Relaxed structures from a DFT study of a Si vacancy near the interface of SiO2 on Si(111)

They can include metastable forms and reference structures, such as a clean host or a free molecule. Learned potentials proposed many of the starting structures, and made any amorphous part.

A periodic cell (H6O85Si181, charge -2), relaxed in r2SCAN:
272
Lattice="11.5491 0 0 0 13.3358 0 -0.2515 0.7446 30.4363" pbc="T T T"
Si 7.594 0.194 0.645
Si 9.537 3.624 0.576
Si 11.43 0.287 0.688
Si 1.952 3.455 0.73
Si 0.027 6.899 0.714
Si 3.751 6.932 0.718
Si 1.846 10.278 0.713
Si 5.597 10.334 0.683
Si 9.581 10.26 0.654
Si 3.77 0.392 0.772
Si 5.668 3.598 0.809
Si 7.615 6.85 0.826
Si 7.584 9.166 1.335
Si 7.637 2.458 1.394
Si 11.456 2.51 1.443
Si 1.839 12.524 1.432
Si 1.893 5.722 1.478
Si 9.606 5.811 1.484
Si 11.483 9.136 1.476
Si 3.745 9.151 1.514
Si 5.658 12.522 1.509
Si 9.532 12.472 1.467
Si 5.655 5.819 1.568
Si 3.812 2.502 1.748
Si 7.608 9.161 3.746
Si 7.636 2.474 3.789
Si 11.466 2.499 3.824
Si 1.867 5.781 3.847
Si 9.58 5.811 3.842
Si 11.468 9.146 3.833
Si 1.838 12.505 3.812
Si 9.537 12.484 3.826
Si 5.678 5.826 3.904
Si 3.766 9.156 3.862
Si 5.679 12.504 3.864
Si 3.784 2.494 4.04
Si 9.546 1.372 4.616
Si 7.633 4.702 4.603
Si 1.84 8.023 4.615
Si 9.525 8.049 4.602
Si 5.704 8.062 4.634
Si 3.749 11.388 4.64
Si 7.609 11.366 4.605
Si 11.466 11.378 4.611
Si 1.818 1.369 4.67
Si 5.733 1.372 4.686
Si 3.772 4.726 4.733
Si 11.484 4.703 4.654
Si 1.827 1.37 7.03
Si 5.721 1.373 7.033
Si 9.545 1.377 6.982
Si 7.633 4.713 6.968
Si 11.481 4.713 7.005
Si 1.843 8.035 6.972
Si 9.536 8.047 6.979
Si 5.704 8.057 6.995
Si 3.759 11.387 7.003
Si 7.621 11.373 6.972
Si 11.462 11.381 6.974
Si 3.776 4.724 7.063
Si 7.635 0.249 7.795
Si 3.772 0.274 7.809
Si 11.448 0.255 7.806
Si 1.842 3.6 7.81
Si 5.719 3.606 7.79
Si 9.548 3.602 7.766
Si 7.617 6.933 7.79
Si 11.468 6.941 7.78
Si 3.769 6.955 7.796
Si 1.826 10.259 7.762
Si 5.693 10.278 7.781
Si 9.541 10.269 7.779
Si 5.737 3.615 10.137
Si 9.548 3.613 10.115
Si -0.077 6.935 10.146
Si 3.777 6.94 10.146
Si 1.819 10.256 10.118
Si 5.696 10.277 10.14
Si 9.542 10.279 10.149
Si 3.774 0.283 10.181
Si 7.629 0.272 10.151
Si 11.445 0.262 10.169
Si 1.847 3.608 10.161
Si 7.619 6.928 10.161
Si 3.8 2.537 10.925
Si 7.651 2.494 10.94
Si 11.454 2.499 10.92
Si 9.553 5.824 10.937
Si 3.752 9.17 10.896
Si 7.621 9.164 10.932
Si 1.831 12.471 10.91
Si 5.706 12.49 10.948
Si 1.856 5.831 10.95
Si 5.683 5.821 10.961
Si 11.449 9.15 10.956
Si 9.518 12.491 10.987
Si 3.754 9.17 13.24
Si -0.091 2.51 13.27
Si 3.822 2.572 13.279
Si 7.678 2.599 13.29
Si 1.868 5.812 13.322
Si 5.758 5.768 13.322
Si 9.491 5.769 13.286
Si 11.426 9.138 13.333
Si 7.623 9.156 13.297
Si 1.822 12.463 13.262
Si 5.71 12.496 13.316
Si 9.495 12.522 13.364
Si 1.885 1.395 13.868
Si 5.757 1.43 13.976
Si 5.67 8.031 13.958
Si -0.086 4.726 14.077
Si 1.847 8.049 14.055
Si 9.498 7.975 14.109
Si 3.763 11.379 14.054
Si 11.413 11.379 14.088
Si 9.548 1.428 14.154
Si 3.795 4.769 14.237
Si 7.593 11.347 14.192
Si 7.641 4.729 14.297
Si 1.936 1.38 16.155
Si 5.882 1.405 16.298
Si 5.653 8.056 16.272
Si -0.098 4.674 16.432
Si 1.812 8.096 16.409
Si 3.745 11.418 16.412
Si 11.319 11.358 16.45
Si 9.618 1.54 16.541
Si 9.353 7.771 16.482
Si 7.566 11.29 16.615
Si 3.803 4.826 16.703
O 6.279 2.869 16.958
Si 3.874 13.697 17.019
Si -0.09 6.923 17.149
Si 1.743 10.328 17.098
Si 7.712 13.589 17.143
Si 0.03 13.659 17.059
Si 1.823 3.504 17.177
Si 7.261 6.574 17.163
Si 3.769 7.126 17.295
Si 9.447 10.022 17.284
Si 5.551 10.169 17.272
Si 9.425 3.836 17.417
Si 6.082 4.444 17.36
H 3.841 13.734 18.502
O 0.503 0.48 18.655
O 1.614 10.29 18.742
O 7.447 0.504 18.772
O 1.564 3.008 18.76
O 6.97 6.767 18.835
O 4.082 7.48 18.92
O 9.554 9.85 18.947
O 5.256 9.873 18.903
O 9.969 3.831 19.048
Si 1.175 1.651 19.547
Si 6.585 5.295 19.507
Si 0.139 6.815 19.474
H 1.18 5.812 19.828
Si 4.55 8.743 19.85
O 8.009 11.64 20.045
O 10.258 6.288 20.104
Si 8.038 13.249 20.131
O 0.702 8.214 20.199
Si 1.637 9.564 20.166
O 2.502 1.064 20.277
Si 9.545 4.816 20.258
O 7.926 4.871 20.335
Si 8.92 10.341 20.346
O 9.533 13.787 20.379
O 5.336 5.319 20.601
O 3.171 9.236 20.56
O 0.125 1.933 20.746
O 5.537 8.476 21.138
O 8.007 9.229 21.075
O 1.13 10.637 21.257
Si 10.643 0.907 21.448
O 10.07 10.723 21.4
O 7.174 13.722 21.385
O 4.756 1.369 21.52
Si 3.157 1.448 21.685
O 10.015 4.243 21.688
H 1.444 7.204 21.803
O -0.138 12.91 21.947
Si 6.721 9.138 22.043
Si -0.119 11.296 22.018
O 2.73 2.95 22.133
Si 5.22 5.481 22.204
Si 6.018 0.843 22.365
O 6.667 6.061 22.629
O 6.311 10.606 22.607
O 10.027 1.779 22.679
O 3.979 6.425 22.712
O 1.341 6.778 22.659
Si 10.429 3.344 22.936
O 2.658 13.768 22.858
O 5.134 4.084 23.027
O 0.44 3.44 23.242
O 6.602 1.973 23.349
O 5.548 12.963 23.297
O 7.1 8.374 23.447
Si 2.003 3.393 23.517
Si 2.588 6.335 23.575
O -0.023 10.863 23.563
Si 6.034 11.553 23.876
Si 7.036 6.849 23.974
Si 5.995 3.25 24.102
O 2.482 4.807 24.069
O 9.747 3.919 24.278
Si 2.279 0.711 24.413
O 8.428 6.282 24.612
O 2.357 2.301 24.661
O 0.757 13.612 24.687
O 7.227 4.024 24.774
O 4.823 11.035 24.809
O 7.33 11.752 24.845
O 2.295 10.894 24.923
H 9.864 13.076 24.867
O 5.806 6.573 25.023
O 2.426 7.153 24.984
Si 0.714 10.586 24.958
Si 8.638 4.729 25.087
O 5.022 2.837 25.33
O 0.593 9.03 25.304
O 3.315 13.25 25.37
Si 3.545 11.659 25.577
Si 11.11 13.063 25.628
Si 1.496 7.928 26.053
O 0.023 11.556 26.059
Si 7.544 11.976 26.436
Si 5.744 6.248 26.612
O 9.008 4.661 26.663
O 7.542 13.543 26.828
Si 5.085 3.235 26.895
O 0.374 7.122 26.939
O 8.945 11.287 26.877
O 10.929 13.979 26.939
O 5.802 4.685 27.014
O 7.049 7.015 27.136
O 2.494 8.586 27.159
O 3.756 11.426 27.17
O 4.382 6.788 27.262
O 6.368 11.268 27.26
O 3.628 3.303 27.568
O 5.908 2.105 27.693
O 10.912 3.167 27.794
O 10.645 9.369 27.78
O 1.548 1.78 27.907
O 8.475 2.403 27.868
Si 9.395 3.716 27.916
Si 7.293 1.334 27.96
Si -0.053 1.672 28.031
Si 10.931 7.779 28.048
Si 3.775 8.076 28.003
O 4.913 9.218 28.019
Si 5.02 10.828 27.994
O 9.488 7.045 28.061
Si 9.32 10.264 28.071
O 8.08 9.226 28.228
Si 7.987 7.612 28.271
Si 2.682 2.632 28.681
O 9.22 4.451 29.352
O 9.471 11.104 29.441
O 7.273 14.032 29.442
O 11.072 1.092 29.478
O 0.023 7.604 29.515
O 3.379 7.684 29.509
O 5.061 11.353 29.511
O 3.504 1.571 29.603
O 1.985 3.814 29.567
O 7.296 7.205 29.658
H 1.612 10.982 29.656
H 5.253 4.355 29.763

A periodic cell (H6O85Si181, charge -2), relaxed in r2SCAN:
272
Lattice="11.5491 0 0 0 13.3358 0 -0.2515 0.7446 30.4363" pbc="T T T"
Si 7.608 0.212 0.637
Si 9.54 3.638 0.551
Si 11.434 0.301 0.685
Si 1.955 3.469 0.727
Si 0.029 6.915 0.721
Si 3.749 6.95 0.726
Si 1.849 10.295 0.713
Si 5.6 10.348 0.679
Si 9.583 10.275 0.657
Si 3.778 0.407 0.773
Si 5.67 3.617 0.806
Si 7.616 6.87 0.838
Si 7.586 9.186 1.344
Si 7.643 2.477 1.383
Si 11.457 2.526 1.434
Si 1.845 12.541 1.43
Si 1.893 5.735 1.482
Si 9.608 5.822 1.478
Si 3.748 9.17 1.516
Si 11.487 9.153 1.48
Si 5.67 12.539 1.499
Si 9.538 12.487 1.47
Si 5.656 5.835 1.572
Si 3.817 2.518 1.746
Si 7.644 2.493 3.78
Si 11.469 2.518 3.818
Si 9.584 5.826 3.838
Si 7.615 9.185 3.756
Si 11.475 9.164 3.836
Si 1.845 12.523 3.809
Si 9.546 12.502 3.829
Si 1.87 5.796 3.851
Si 5.682 5.844 3.908
Si 3.771 9.175 3.864
Si 5.691 12.522 3.855
Si 3.791 2.512 4.039
Si 9.552 1.392 4.615
Si 7.638 4.719 4.602
Si 1.846 8.038 4.618
Si 5.709 8.082 4.635
Si 9.532 8.066 4.601
Si 3.76 11.409 4.632
Si 7.618 11.392 4.616
Si 11.475 11.396 4.612
Si 1.822 1.388 4.664
Si 5.742 1.389 4.678
Si 3.776 4.743 4.735
Si 11.485 4.718 4.657
Si 1.833 1.389 7.024
Si 5.729 1.392 7.026
Si 9.552 1.398 6.983
Si 7.639 4.732 6.967
Si 11.482 4.731 7.009
Si 1.853 8.053 6.976
Si 5.712 8.08 6.994
Si 9.543 8.069 6.978
Si 3.773 11.407 6.993
Si 7.631 11.402 6.988
Si 11.474 11.4 6.974
Si 3.78 4.741 7.064
Si 3.779 0.292 7.799
Si 7.642 0.285 7.815
Si 11.456 0.275 7.803
Si 1.845 3.618 7.809
Si 5.725 3.621 7.785
Si 9.549 3.619 7.775
Si 3.781 6.971 7.797
Si 7.623 6.953 7.784
Si 11.474 6.96 7.782
Si 1.845 10.281 7.755
Si 5.703 10.3 7.783
Si 9.553 10.291 7.783
Si 5.735 3.63 10.133
Si 9.548 3.635 10.128
Si -0.067 6.964 10.148
Si 3.788 6.96 10.147
Si 1.848 10.275 10.107
Si 5.714 10.299 10.142
Si 3.782 0.298 10.169
Si 7.637 0.315 10.182
Si 11.456 0.279 10.165
Si 1.849 3.627 10.16
Si 7.624 6.956 10.152
Si 9.558 10.3 10.153
Si 3.799 2.546 10.916
Si 11.457 2.515 10.921
Si 5.695 5.831 10.947
Si 1.863 5.852 10.946
Si 9.554 5.853 10.925
Si -0.069 9.184 10.95
Si 3.777 9.186 10.904
Si 7.636 9.186 10.939
Si 1.843 12.488 10.905
Si 5.714 12.516 10.949
Si 7.645 2.547 10.991
Si 9.529 12.515 10.988
Si 3.786 9.178 13.247
Si -0.092 2.528 13.27
Si 3.815 2.575 13.267
Si 1.877 5.845 13.314
Si 5.715 5.819 13.306
Si 9.531 5.859 13.273
Si -0.08 9.176 13.318
Si 7.651 9.162 13.299
Si 1.833 12.476 13.256
Si 5.72 12.517 13.312
Si 7.656 2.646 13.373
Si 9.5 12.539 13.363
Si 1.879 1.401 13.87
Si 5.736 1.443 14.018
Si -0.08 4.755 14.045
Si 5.697 8.052 14.006
Si 3.776 11.384 14.039
Si 9.564 8.048 14.127
Si 1.878 8.076 14.078
Si 11.427 11.409 14.089
Si 9.539 1.451 14.15
Si 3.778 4.757 14.224
Si 7.599 11.358 14.181
Si 7.643 4.875 14.285
Si 1.911 1.317 16.158
Si 5.729 1.469 16.346
Si 5.908 7.692 16.295
Si -0.094 4.753 16.392
Si 1.925 8.066 16.44
Si 3.826 11.278 16.385
Si 11.336 11.369 16.45
Si 9.517 1.583 16.535
Si 9.375 7.755 16.465
Si 7.58 11.289 16.591
Si 3.72 4.695 16.683
Si 7.42 5.523 16.787
Si 3.845 13.564 17.022
Si 1.735 3.449 17.146
Si -0.041 6.995 17.129
Si 1.786 10.32 17.092
Si 7.599 13.641 17.146
Si -0.021 13.678 17.065
Si 5.829 3.706 17.183
Si 5.667 9.938 17.214
Si 9.482 10.006 17.241
Si 9.401 3.983 17.277
Si 3.897 7.018 17.286
O 6.99 6.004 18.439
H 3.802 13.607 18.503
O 0.473 0.477 18.657
O 1.478 3.013 18.746
O 1.654 10.375 18.735
O 7.401 0.486 18.785
O 6.102 3.596 18.849
O 9.788 3.99 18.918
O 4.173 7.385 18.915
O 5.317 9.769 18.854
O 9.543 9.848 18.912
Si 1.153 1.647 19.542
Si 0.121 6.877 19.467
Si 6.586 4.956 19.613
Si 4.567 8.684 19.821
H 1.144 5.876 19.861
O 10.217 6.359 20.095
O 0.611 8.324 20.111
Si 1.641 9.585 20.132
O 8.02 11.631 20.052
Si 8.021 13.237 20.132
Si 9.525 4.881 20.247
O 2.503 1.091 20.251
Si 8.932 10.325 20.319
O 9.512 13.801 20.358
O 7.925 4.831 20.535
O 3.173 9.193 20.478
O 5.34 5.311 20.628
O 0.116 1.917 20.753
O 5.54 8.466 21.135
O 8.011 9.223 21.064
O 1.176 10.663 21.251
Si 10.615 0.901 21.441
O 10.102 10.684 21.363
O 7.17 13.695 21.401
O 4.753 1.369 21.524
O 10.193 4.234 21.566
Si 3.154 1.455 21.668
Si 6.719 9.15 22.028
Si -0.104 11.286 21.991
O -0.18 12.901 21.952
O 2.722 2.954 22.128
Si 5.202 5.484 22.223
Si 6.015 0.845 22.368
O 1.403 6.785 22.555
O 6.312 10.625 22.58
O 9.993 1.803 22.651
O 6.632 6.087 22.66
O 3.948 6.413 22.714
O 2.642 13.766 22.83
Si 10.448 3.358 22.876
H 0.583 7.146 22.896
O 5.124 4.089 23.052
O 6.608 1.984 23.339
O 0.437 3.39 23.295
O 5.541 12.975 23.315
O 7.089 8.407 23.449
Si 2.008 3.375 23.525
O -0.016 10.838 23.538
Si 2.568 6.324 23.578
Si 6.034 11.555 23.863
Si 7.006 6.888 23.99
Si 6.001 3.251 24.108
O 9.716 4.021 24.149
O 2.467 4.798 24.077
Si 2.286 0.697 24.392
O 8.403 6.326 24.624
O 2.391 2.282 24.658
O 0.762 13.609 24.675
O 7.228 4.037 24.779
O 4.827 11.015 24.793
O 7.33 11.748 24.837
Si 0.711 10.577 24.939
O 2.296 10.863 24.921
H 9.867 13.086 24.861
O 5.781 6.615 25.045
O 2.387 7.151 24.98
Si 8.635 4.762 25.052
O 5.043 2.819 25.341
O 0.576 9.016 25.287
O 3.316 13.223 25.342
Si 3.548 11.636 25.561
Si 11.115 13.062 25.618
O 0.019 11.549 26.036
Si 1.484 7.934 26.066
Si 7.54 11.983 26.427
O 9.062 4.666 26.614
Si 5.732 6.256 26.626
O 7.528 13.552 26.815
Si 5.088 3.236 26.9
O 0.363 7.131 26.95
O 8.943 11.304 26.877
O 10.945 13.969 26.937
O 5.798 4.691 27.01
O 7.043 7.011 27.153
O 2.491 8.594 27.156
O 3.757 11.419 27.157
O 4.368 6.784 27.284
O 6.367 11.271 27.253
O 3.626 3.309 27.562
O 5.907 2.115 27.717
O 8.474 2.423 27.812
O 10.922 3.162 27.78
O 10.638 9.379 27.777
Si 7.301 1.348 27.948
O 1.555 1.777 27.914
Si 9.409 3.724 27.883
Si -0.046 1.668 28.028
Si 3.769 8.085 28.011
O 4.914 9.219 28.014
Si 5.021 10.83 27.987
O 9.48 7.056 28.073
Si 10.921 7.792 28.059
Si 9.314 10.277 28.07
O 8.073 9.238 28.219
Si 7.979 7.626 28.279
Si 2.685 2.64 28.681
O 9.223 4.453 29.322
O 9.468 11.111 29.442
O 7.315 14.052 29.433
O 11.068 1.097 29.475
O 0.021 7.622 29.521
O 3.364 7.71 29.517
O 5.062 11.357 29.504
O 3.514 1.587 29.604
O 1.988 3.826 29.563
O 7.289 7.232 29.668
H 1.615 10.996 29.655
H 5.252 4.38 29.76

A periodic cell (H6O85Si181, charge -1, net moment 1 μB), relaxed in r2SCAN:
272
Lattice="11.5491 0 0 0 13.3358 0 -0.2515 0.7446 30.4363" pbc="T T T"
Si 7.592 0.221 0.632
Si 9.541 3.644 0.561
Si 11.43 0.307 0.683
Si 1.957 3.475 0.727
Si 0.031 6.917 0.718
Si 3.751 6.951 0.715
Si 1.847 10.297 0.715
Si 9.585 10.277 0.662
Si 5.599 10.353 0.69
Si 3.776 0.415 0.766
Si 5.67 3.619 0.807
Si 7.618 6.869 0.826
Si 7.586 9.186 1.344
Si 7.641 2.482 1.388
Si 11.459 2.531 1.438
Si 1.842 12.547 1.423
Si 1.895 5.74 1.483
Si 9.608 5.829 1.481
Si 3.745 9.169 1.516
Si 11.488 9.154 1.485
Si 5.663 12.545 1.505
Si 9.529 12.495 1.46
Si 5.657 5.839 1.567
Si 3.816 2.523 1.747
Si 7.638 2.498 3.784
Si 11.466 2.523 3.821
Si 9.58 5.832 3.842
Si 7.611 9.188 3.758
Si 11.471 9.165 3.841
Si 1.841 12.529 3.802
Si 9.538 12.51 3.822
Si 1.867 5.8 3.854
Si 5.679 5.848 3.904
Si 3.764 9.174 3.867
Si 5.684 12.529 3.861
Si 3.786 2.517 4.041
Si 9.546 1.397 4.617
Si 7.633 4.724 4.604
Si 1.84 8.039 4.63
Si 5.704 8.084 4.637
Si 9.527 8.07 4.606
Si 3.752 11.412 4.628
Si 7.613 11.399 4.615
Si 11.468 11.403 4.604
Si 1.818 1.392 4.663
Si 5.736 1.397 4.685
Si 3.774 4.748 4.736
Si 11.48 4.724 4.661
Si 1.826 1.394 7.024
Si 5.721 1.401 7.034
Si 9.543 1.405 6.986
Si 7.631 4.738 6.971
Si 11.473 4.734 7.016
Si 1.843 8.052 6.993
Si 5.705 8.082 6.998
Si 9.536 8.072 6.985
Si 3.763 11.413 6.989
Si 7.624 11.411 6.989
Si 11.467 11.406 6.967
Si 3.776 4.746 7.069
Si 3.771 0.297 7.798
Si 7.634 0.294 7.821
Si 11.448 0.28 7.799
Si 1.839 3.622 7.81
Si 5.72 3.631 7.799
Si 9.538 3.625 7.784
Si 3.777 6.973 7.81
Si 7.616 6.956 7.793
Si 11.459 6.959 7.8
Si 1.835 10.286 7.753
Si 5.693 10.306 7.775
Si 9.548 10.298 7.777
Si 9.534 3.639 10.142
Si 1.837 10.281 10.104
Si 5.699 10.303 10.13
Si 9.554 10.306 10.145
Si 3.772 0.301 10.167
Si 7.625 0.319 10.191
Si 11.445 0.283 10.161
Si 1.842 3.629 10.16
Si 5.727 3.643 10.152
Si 3.78 6.963 10.164
Si 7.614 6.964 10.165
Si 11.463 6.96 10.173
Si 3.791 2.549 10.918
Si 11.448 2.518 10.917
Si 3.764 9.193 10.903
Si 7.626 9.204 10.921
Si 1.831 12.494 10.901
Si 5.701 12.514 10.945
Si 7.632 2.553 11.011
Si 1.853 5.85 10.955
Si 5.693 5.844 10.981
Si 9.528 5.849 10.963
Si -0.077 9.188 10.95
Si 9.52 12.518 10.986
Si 3.772 9.185 13.246
Si 1.823 12.483 13.249
Si -0.097 2.529 13.264
Si 3.805 2.576 13.268
Si 1.862 5.847 13.322
Si 9.524 5.876 13.329
Si -0.074 9.185 13.318
Si 7.643 9.198 13.274
Si 5.704 12.509 13.306
Si 7.641 2.618 13.406
Si 5.684 5.861 13.356
Si 9.492 12.533 13.359
Si 1.871 1.405 13.871
Si 5.706 1.422 14.028
Si 5.703 8.109 14.025
Si 3.756 11.388 14.041
Si 9.549 1.438 14.148
Si -0.086 4.744 14.063
Si 1.874 8.073 14.091
Si 9.546 8.091 14.112
Si 11.423 11.414 14.09
Si 3.762 4.755 14.23
Si 7.587 11.378 14.199
Si 7.607 4.866 14.299
Si 1.903 1.35 16.157
Si 5.669 1.28 16.35
Si 5.941 7.993 16.323
Si -0.062 4.74 16.41
Si 9.322 7.879 16.436
Si 3.73 11.282 16.384
Si 11.351 11.35 16.449
Si 9.568 1.456 16.528
Si 1.924 7.997 16.452
Si 7.563 11.321 16.622
Si 3.772 4.704 16.677
Si 7.512 4.785 16.761
Si 3.748 13.511 17.048
Si -0.11 6.977 17.133
Si 1.753 10.24 17.109
Si 0.029 13.633 17.086
Si 5.692 3.417 17.246
Si 1.78 3.471 17.172
Si 7.61 13.622 17.183
Si 9.581 3.731 17.324
Si 4.011 7.043 17.284
Si 5.586 10.108 17.264
Si 9.474 10.072 17.267
O 6.993 5.702 18.147
H 3.735 13.573 18.527
O 0.5 0.476 18.674
O 1.622 10.315 18.748
O 7.441 0.533 18.812
O 1.515 3.011 18.758
O 5.947 3.462 18.913
O 4.261 7.412 18.904
O 5.252 9.868 18.896
O 9.562 9.871 18.927
O 9.859 3.837 18.966
Si 6.543 4.866 19.508
Si 0.108 6.831 19.46
Si 1.18 1.649 19.562
H 1.158 5.84 19.803
Si 4.568 8.718 19.84
O 8.038 11.657 20.039
O 10.22 6.264 20.071
O 0.577 8.272 20.122
Si 9.519 4.797 20.235
Si 1.613 9.53 20.151
Si 8.046 13.261 20.162
O 2.524 1.086 20.267
Si 8.941 10.351 20.333
O 7.903 4.8 20.387
O 9.534 13.822 20.404
O 5.376 5.381 20.54
O 3.143 9.128 20.489
O 0.138 1.933 20.762
O 5.55 8.5 21.139
O 8.014 9.245 21.059
O 1.165 10.609 21.268
O 10.097 10.711 21.386
O 7.187 13.696 21.427
Si 10.663 0.902 21.471
O 4.77 1.355 21.532
O 10.065 4.188 21.616
Si 3.174 1.448 21.688
O -0.115 12.895 21.929
Si 6.732 9.17 22.041
Si -0.09 11.281 22.009
O 2.747 2.948 22.138
Si 5.248 5.514 22.152
Si 6.026 0.843 22.392
O 1.441 6.75 22.533
O 6.676 6.113 22.604
O 6.321 10.638 22.598
O 10.084 1.777 22.718
O 3.988 6.425 22.671
O 2.653 13.765 22.848
Si 10.462 3.354 22.921
O 5.187 4.099 22.944
H 0.619 7.094 22.888
O 0.466 3.519 23.24
O 5.55 12.98 23.34
O 6.615 1.987 23.355
O 7.112 8.412 23.448
Si 2.028 3.4 23.522
Si 2.619 6.324 23.56
O -0.014 10.854 23.557
Si 6.041 11.56 23.889
Si 7.038 6.883 23.963
Si 6.004 3.285 24.07
O 2.556 4.8 24.074
O 9.748 3.977 24.22
Si 2.272 0.701 24.405
O 8.435 6.316 24.594
O 2.338 2.291 24.66
O 0.751 13.594 24.673
O 7.232 4.057 24.752
O 4.829 11.027 24.812
O 2.301 10.879 24.934
O 7.341 11.744 24.854
H 9.86 13.07 24.877
O 5.812 6.596 25.013
O 2.409 7.161 24.953
Si 0.719 10.583 24.956
Si 8.644 4.759 25.064
O 5.001 2.906 25.284
O 0.592 9.017 25.28
O 3.309 13.243 25.36
Si 3.55 11.654 25.579
Si 11.11 13.056 25.63
Si 1.505 7.934 26.053
O 0.025 11.547 26.057
Si 7.555 11.983 26.443
O 9.03 4.679 26.634
Si 5.753 6.265 26.604
O 7.555 13.553 26.823
Si 5.077 3.26 26.862
O 0.386 7.131 26.943
O 8.958 11.302 26.887
O 10.948 13.977 26.939
O 5.809 4.702 27.002
O 7.06 7.026 27.131
O 2.509 8.598 27.143
O 3.764 11.435 27.173
O 4.39 6.804 27.253
O 6.378 11.282 27.272
O 5.898 2.109 27.633
O 3.626 3.325 27.551
O 8.46 2.435 27.84
O 10.911 3.173 27.775
O 10.656 9.378 27.778
Si 7.286 1.358 27.936
O 1.553 1.796 27.915
Si 9.398 3.734 27.897
Si -0.048 1.683 28.027
Si 3.785 8.089 28.002
O 4.921 9.231 28.026
Si 5.028 10.841 28
O 9.496 7.055 28.062
Si 10.939 7.788 28.052
Si 9.332 10.274 28.076
O 8.09 9.237 28.227
Si 7.994 7.625 28.27
Si 2.69 2.656 28.675
O 9.226 4.465 29.336
O 7.258 0.741 29.429
O 9.484 11.107 29.449
O 11.065 1.114 29.475
O 0.029 7.617 29.52
O 3.378 7.696 29.505
O 5.063 11.366 29.518
O 3.52 1.603 29.6
O 1.995 3.84 29.564
O 7.301 7.225 29.658
H 1.61 10.993 29.658
H 5.254 4.376 29.76
